Calculated properties

r²SCAN run on Rb2CdPb in Cmcm, No. 63 finished: energy separation between the two highest valence bands = 0.38 eV